{"formula": "tetragonal spinel Cu2GeO4", "case": "absolute temperature 300 K", "xc": "DFT (r2SCAN)", "phonon frequency below which 50% of the heat is carried [cm^-1]": 80, "phonon frequency below which 90% of the heat is carried [cm^-1]": 189}
{"formula": "Sr3YIrO6", "sg": "R-3c", "case": "at 300 K", "xc": "DFT (r2SCAN)", "phonon frequency below which 50% of the heat is carried [cm^-1]": 73, "phonon frequency below which 90% of the heat is carried [cm^-1]": 161}
{"formula": "orthorhombic GaInS3", "sg": "Cmc21, No. 36", "case": "absolute temperature 300 K", "xc": "r²SCAN+rVV10", "phonon frequency below which 50% of the heat is carried [cm^-1]": 33, "phonon frequency below which 90% of the heat is carried [cm^-1]": 103}
{"formula": "rhombohedral HfRh2Sb2Zr", "sg": "R3m, No. 160", "case": "absolute temperature 300 K", "xc": "DFT (r2SCAN)", "phonon frequency below which 50% of the heat is carried [cm^-1]": 73, "phonon frequency below which 90% of the heat is carried [cm^-1]": 139}
{"formula": "hexagonal Ge3Hf5", "sg": "P63/mcm, No. 193", "case": "absolute temperature 600 K", "xc": "DFT (r2SCAN)", "phonon frequency below which 50% of the heat is carried [cm^-1]": 57, "phonon frequency below which 90% of the heat is carried [cm^-1]": 143}
{"formula": "orthorhombic AsCrSe3", "sg": "Pnma, No. 62", "case": "absolute temperature 300 K", "xc": "r²SCAN+rVV10", "phonon frequency below which 50% of the heat is carried [cm^-1]": 55, "phonon frequency below which 90% of the heat is carried [cm^-1]": 116}
{"formula": "trigonal Pd3S8V2", "sg": "P-3m1, No. 164", "case": "absolute temperature 300 K", "xc": "r²SCAN+rVV10", "phonon frequency below which 50% of the heat is carried [cm^-1]": 30, "phonon frequency below which 90% of the heat is carried [cm^-1]": 103}
{"formula": "antifluorite dirubidium sulfide", "case": "absolute temperature 300 K", "xc": "r²SCAN+rVV10", "phonon frequency below which 50% of the heat is carried [cm^-1]": 41, "phonon frequency below which 90% of the heat is carried [cm^-1]": 72}
{"formula": "cubic B7INi3O13", "sg": "F-43c, No. 219", "case": "absolute temperature 300 K", "xc": "r²SCAN+U", "phonon frequency below which 50% of the heat is carried [cm^-1]": 190, "phonon frequency below which 90% of the heat is carried [cm^-1]": 683}
{"formula": "rhombohedral Al3Mg2MnS8", "sg": "R-3m, No. 166", "case": "absolute temperature 300 K", "xc": "DFT (r2SCAN)", "phonon frequency below which 50% of the heat is carried [cm^-1]": 64, "phonon frequency below which 90% of the heat is carried [cm^-1]": 200}
{"formula": "tetragonal Ba4Bi2O", "sg": "I4mm, No. 107", "case": "absolute temperature 300 K", "xc": "r²SCAN+rVV10", "phonon frequency below which 50% of the heat is carried [cm^-1]": 34, "phonon frequency below which 90% of the heat is carried [cm^-1]": 94}
{"formula": "NdTa7O19", "sg": "P-6c2", "case": "at 300 K", "xc": "DFT (r2SCAN)", "phonon frequency below which 50% of the heat is carried [cm^-1]": 38, "phonon frequency below which 90% of the heat is carried [cm^-1]": 197}